DFT results

Task: estimate the TASK on r2SCAN+rVV10 geometries result for a shorted capacitor of tetragonal (P4mm) BaTiO3 (001) between Ir(001) electrodes (17 cation planes thick, ending in BaO, fcc Ir strained to fit the film, abrupt single-domain model) (remark: not checked against measurements; carriers spilled into the film in r2SCAN+rVV10, so barriers and fields reflect a pinned band edge, not the interface).
Answer: out-of-plane electric field in the film (negative if it opposes the polarization) 3.8 MV/cm

Q: What does B3LYP-D4/C-PCM with no outer waters give for aqueous [NiF4(H2O)2]²⁻ (distorted octahedral, triplet) (remark: a species may have a lower form)?
A: The highest harmonic wavenumber is 3808 cm-1.

Q: What does CCSD(T)//PBE0-D3(BJ) give for the gas-phase reaction Zr(NEt2)(OMe)3 → Zr(NHEt)(OMe)3 + C2H4 (remark: not checked against measurements)?
A: The activation enthalpy at 298 K (one step) is 273.8 kJ/mol.

Task: estimate the r2SCAN+rVV10 result for the reaction H2O(g) → OH* + H* (dissociative adsorption; OH goes to the Si atom and H to the C atom) at an atom of a step's edge and the lower terrace's nearest (bare Si and bare C) on stepped (000-1) surface of 4H-SiC (bilayer step height), all other surface sites capped by H (2.62 nm² cell) (remark: not checked against measurements).
Answer: reaction energy (from the separated reactants to the product) -4.51 eV

Task: estimate the a mean-field microkinetic model on rev-vdW-DF2 (worse than guessing on published processes) result for thermal ALD of RuAl on Al-terminated RuAl(100) from Ru(C6H6)(chd), then Al(CH3CH(CH2)CH3)3 (doses: 10 Pa for 2 s then 100 Pa for 10 s, with 5 s purges, chd: 1,3-cyclohexadiene) (remark: this model missed its lab check; growth from the precursor alone may be false; the model has no sink for the precursor's carbon, so any that stays limits growth; the cycles deposit an excess of the co-reactant's metal; the co-reactant alone keeps depositing its own metal).
Answer: net Al growth per cycle (100 °C) 4.8 atoms/nm², net Ru growth per cycle (100 °C) 0.00 atoms/nm², net Al growth per cycle (200 °C) 4800 atoms/nm² and net Ru growth per cycle (200 °C) 0.00 atoms/nm²

Task: estimate the PBEsol result for diffusion of the Co self-interstitial along the Σ9 (221)[1-10] symmetric tilt grain boundary in fluorite CoSi2 (remark: not checked against measurements).
Answer: segregation energy from the same defect in bulk CoSi2 (negative if bound) -0.05 eV

Q: What does HSE06 give for a Cu-for-Zn substitution paired with a Zn vacancy (CuZn–VZn) in wurtzite zinc monoxide [P63mc] (in its lowest form at each charge) (remark: not checked against measurements)?
A: The transition level above the valence band top at a hydrostatic volume change of -1.5% (-1/-2) is 1.183 eV, the transition level above the valence band top at a hydrostatic volume change of +1.5% (-1/-2) is 1.150 eV, the transition level above the valence band top at -2% biaxial strain in the (001) plane (-1/-2) is 1.203 eV, the transition level above the valence band top at +2% biaxial strain in the (001) plane (-1/-2) is 1.137 eV, the transition level above the valence band top at -1% strain under uniaxial stress along [100] in the most favourable orientation (-1/-2) is 1.163 eV and the transition level above the valence band top at +1% strain under uniaxial stress along [100] in the most favourable orientation (-1/-2) is 1.146 eV.

Task: estimate the r²SCAN result for a Ga atom (bonded to 4 O; 3.56 Å from the defect) at interstitial H (charge -1; as H on metal; nearest metals Zn at 1.6 Å, Zn at 1.7 Å, Zn at 2.9 Å, Zn at 3.1 Å and In at 3.3 Å) in a-InGaZnO4 at a low density of 5.53 g/cm³ (remark: such values missed their lab check; a learned potential made the glass; usually not the lowest form at this charge).
Answer: quadrupole coupling C_Q of ⁷¹Ga 18.9 MHz and field-gradient asymmetry η 0.63

Q: What does PBE0-D3(BJ)//ωB97X-D3(BJ) give for the gas-phase dissociative ionization e⁻ + InMe(OMe)2 → In(OMe)2⁺ + CH3 + 2 e⁻ (remark: not checked against measurements)?
A: The thermochemical threshold energy at 0 K is 9.93 eV.

Q: What does TASK on r2SCAN+rVV10 geometries give for (001)-oriented polar orthorhombic Hf0.5Zr0.5O2 (space group Pca2_1) between short-circuited titanium-terminated TiN(111) electrodes (8 cation planes thick, ordered alloy, rock-salt TiN strained to fit the film, abrupt single-domain model, polarization counted from cubic fluorite, with 1/6 O added for each outermost cation at its top interface, polarized toward the top interface) (remark: not checked against measurements; sensitive to spin; the reference film became distorted at an interface)?
A: The shift of the top interface's electron barrier from the stoichiometric interface's is 0.39 eV.

Q: What does B2GP-PLYP-D3(BJ)//ωB97X-D3(BJ) give for the gas-phase dissociation Hf(NMe2)3(OEt) → Hf(NMe2)2(OEt) + NMe2 (remark: not checked against measurements)?
A: The bond dissociation energy at 0 K is 4.15 eV.

Task: estimate the CCSD(T)//PBE0-D3(BJ) result for the gas-phase reaction GaH2(SMe) → GaH2 + SMe (remark: not checked against measurements).
Answer: bond dissociation enthalpy at 298 K 349.6 kJ/mol

Task: estimate the LAK ΔSCF on r2SCAN geometries result for a Zn atom (with a share of the trapped electrons; neighbours O at 1.93, 1.95 and 2.13 Å; nearest metal In at 2.64 Å; 1.68 Å from the defect) at an O vacancy (charge 0; the missing O was bonded to 3 In and 1 Zn; nearest metals Zn at 1.7 Å, In at 2.1 Å, In at 2.1 Å, In at 2.6 Å and In at 3.5 Å) in amorphous indium gallium zinc oxide with an atomic ratio of In:Ga:Zn = 2:1:1 (remark: not checked against measurements; a learned potential made the glass).
Answer: core-level Zn 2p binding-energy shift (relative to its element's mean in the defect-free film) -0.05 eV

Q: What does ωB97M-V/SMD//B3LYP-D4 with 12 explicit outer waters give for the reaction [TeCl4(H2O)2] + Cl⁻ ⇌ [TeCl5]⁻ + 2 H2O in aqueous solution (remark: this method missed its lab check; the method's mean absolute error on like measurements is 1.8 log units)?
A: The log10 of the binding constant at 25 °C is 2.0 and the standard Gibbs energy of reaction at 25 °C is -11.6 kJ/mol.

Q: What does r2SCAN on r2SCAN+rVV10 geometries give for a Br atom (in Br3Hf; bonded to Hf) of reacted HfBr4 (split into Br3Hf (on N) and Br (on Si)) on Si3N4 (amorphous, 4.3 NH2 + 4.3 NH per nm²) (coverage 0.86 per nm²) (remark: one small patch, and a learned potential made the glass; the surface is metastable, as it has a lower form; other products may be lower)?
A: The Bader charge of Br (ground state) is -0.61 e, the Bader charge of Br (with the core hole, counting its charge) is 0.10 e and the adsorbate's gain of Bader electrons with the core hole (which overstates the charge transfer) is 0.21.

Q: What does r²SCAN give for interstitial Au (Au_i) in α-gallium mononitride (remark: a lower state may be missing; the spin is unsure)?
A: The unpaired electrons (charge +1) is 0.0, the unpaired electrons (charge 0) is 1 and the local moment on the Au atom (charge 0, in its PAW sphere) is 0.00 μB.

Task: estimate the r²SCAN result for the Σ59(553)[1-10] symmetric tilt GB in fcc Cu.
Answer: radius of the largest interstitial hole, to the nearest nucleus 2.05 Å

Q: What does ωB97M-V/SMD//B3LYP-D4 give for the third transition state in the aqueous cleavage of the Si-O bond of SiF3-OSi(NH2)3 (a cluster model of silicon oxynitride) by acid hydrolysis with H3O⁺ (3 further explicit waters, etchant at 1 mol/L, associative path; at this point: H transfer)?
A: The Si-O Wiberg bond order (bond to the leaving group) is 0.40, the intrinsic atomic orbital charge on the central Si is 2.02 e and the intrinsic atomic orbital charge on the leaving O is -0.90 e.

Q: What does r2SCAN molecular dynamics give for one impact of a neutral 15 eV He atom on clean (100)-oriented tungsten surface (incident along the normal, on a line that passes 1.18 Å from W at the top and 1.37 Å from W 1.5 Å below the top, slab at 0 K, depths below the host's highest atom, negative above it) (remark: one trajectory, not a mean)?
A: The gain in potential energy (at 0.5 fs) is 0.03 eV, the gain in potential energy (at 2.9 fs) is 0.12 eV, the gain in potential energy (at 5.3 fs) is 0.33 eV, the gain in potential energy (at 7.8 fs) is 1.01 eV, the gain in potential energy (at 10.4 fs) is 4.24 eV and the gain in potential energy (at 13.4 fs) is 4.72 eV.

Task: estimate the r2SCAN ΔSCF on r2SCAN+rVV10 geometries result for a Ga atom (in C2H6Ga; bonded to 2 C, and to 4 Mo of the surface) of the adsorbed product of the step GaMe3 → GaMe2* + Me* on bare Mo(110) (coverage 0.89 per nm²) (remark: its lab check passed, but had no case like this; its calibration, in a metal, may not carry over; the product may have lower forms).
Answer: core-level Ga 2p3/2 binding energy (from the Fermi level, calibrated to one measured line) 1116.05 eV

Q: What does r2SCAN+rVV10 give for SiMe3(NHSiMe3) adsorbed on α-cristobalite SiO2(101) with 4.9 single silanols per nm² (coverage 0.61 per nm², intact)?
A: The net Bader charge on the adsorbate is 0.08 e and the vacuum level shift on adsorption is -0.47 eV.

Task: estimate the ωB97M-V//ωB97X-D3(BJ) result for the gas-phase dissociative ionization e⁻ + WCl5(SMe) → WCl4(SMe) + Cl⁺ + 2 e⁻ (remark: not checked against measurements).
Answer: thermochemical threshold energy at 0 K 14.61 eV

Q: What does ωB97M-V/SMD//B3LYP-D4 give for Ti–O bond cleavage by H3PO4 in the titanium silicate cluster model Ti(OH)3-OSi(OH)3 in aqueous solution (3 further explicit waters, etchant at 1 mol/L, a path on which the metal first binds the new group) (remark: this method missed its lab check; includes the metal's uptake of water; the metal may hold too few waters; forms with a further bridge, which can be much lower, were left out)?
A: The Gibbs energy of the product complex relative to the separated reactants (25 °C) is 2.9 kJ/mol.

Q: What does optB88-vdW//rev-vdW-DF2 give for CH3NH2(ads) → CH2NH2(ads) + H(ads) on the Ru(0001) surface (remark: not checked against measurements)?
A: The reaction energy (each species adsorbed separately) is -0.06 eV.

Task: estimate the rev-vdW-DF2 result for the band of the Ge-Si stretch of SiH bonded to two Cl and Ge (mixed with the skeletal bend at SiH bonded to two Cl and Ge; one mode per cell) at the reacting site after the step SiH2Cl2(g) → SiHCl2* + H* (at two bonded surface atoms (bare Ge and bare Ge)) on otherwise H-covered Si(110) (1.3 nm² cell) (remark: not checked against measurements; the product may have lower forms).
Answer: infrared intensity (per cell, field normal to the surface) 0.1 km/mol

Task: estimate the detailed balance with unit sticking on rev-vdW-DF2 result for Ni(acac)2 adsorbed on Si-terminated NiSi2(111) (acac: acetylacetonate) (remark: this method missed its lab check on binding energies).
Answer: log10 of the desorption rate constant in s⁻¹ (200 °C) -0.3, log10 of the desorption rate constant in s⁻¹ (300 °C) 2.9 and log10 of the desorption rate constant in s⁻¹ (400 °C) 5.2

Task: estimate the PBEsol result for P21/c-phase ZrO2 with an uncompensated oxygen-vacancy concentration of 1.56% of oxygen sites (clamped to the polar phase's (111) plane at +2% biaxial strain, in its own lowest orientation, Zr32O63 cell) (remark: not checked against measurements).
Answer: computed band gap (counting any defect levels) 1.3 eV

Task: estimate the transition-state theory on HSE06-D3(BJ)//r2SCAN+rVV10 result for the reaction O-H* + Ru(dmbd)(CO)3 → O-Ru(CO)3(dmbd·H)* (Ru(dmbd)(CO)3 = tricarbonyl(2,3-dimethylbutadiene)ruthenium) on amorphous Ta2O5 with 4.7 OH/nm² (1.27 nm² cell, gas at 10 Pa) (remark: r2SCAN+rVV10 missed its lab check on sticking probabilities; a lower path may exist; one patch of a glass that a learned potential made; the slab has a lower form).
Answer: Arrhenius activation energy of the reaction from the adsorbed state (250 °C) 0.84 eV, log10 of the rate constant of the reaction from the adsorbed state in s⁻¹ (250 °C) 3.8, log10 of the reverse rate constant in s⁻¹ (250 °C) 5.9 and log10 of the forward rate per site in s⁻¹, ignoring the reverse reaction (250 °C) 1.5

Task: estimate the PBE0-D3(BJ) result for the gas-phase reaction AlHCl2 → AlHCl + Cl.
Answer: Al-Cl distance to the leaving ligand in the reactant 2.081 Å, total Wiberg-Mayer bond order to the leaving ligand 0.97, relaxed force constant of the bond that breaks 269 N/m, Bader charge on the leaving ligand in the reactant -0.82 e and electronic dissociation energy to unrelaxed fragments 490 kJ/mol

Q: What does transition-state theory on CCSD(T)//PBE0-D3(BJ) give for the gas-phase reaction ZnF2 + H2S → ZnF(SH) + HF (remark: not checked against measurements; the reactants first form a complex; the barrier from the reactants' complex may be much higher)?
A: The log10 of the rate per molecule in s⁻¹ under 100 Pa of the co-reactant (200 °C) is 5.2, the log10 of the rate per molecule in s⁻¹ under 100 Pa of the co-reactant (300 °C) is 5.0 and the log10 of the rate per molecule in s⁻¹ under 100 Pa of the co-reactant (400 °C) is 4.8.

Q: What does scalar-relativistic r2SCAN give for a pair of neutral Cl and Hf atoms in vacuum (lowest electronic state found, spin-unrestricted)?
A: The net number of unpaired spins (1.3 Å apart) is 1, the net number of unpaired spins (1.4 Å apart) is 1, the net number of unpaired spins (1.5 Å apart) is 1, the net number of unpaired spins (1.6 Å apart) is 1, the net number of unpaired spins (1.8 Å apart) is 1 and the net number of unpaired spins (2 Å apart) is 1.

Task: estimate the r²SCAN result for polar orthorhombic (Pca21) ZrO2 with Si on 6.25% of the cation sites, with the dopants filling adjacent cation planes in turn, normal to the polar phase's c axis (stress-free, Zr30Si2O64 cell, single domain, axis 1 the long one and 3 along the polarization as counted from fluorite) (remark: not checked against measurements).
Answer: elastic constant C11 263 GPa, elastic constant C22 364 GPa, elastic constant C33 353 GPa, elastic constant C23 122 GPa, elastic constant C13 77 GPa and elastic constant C12 109 GPa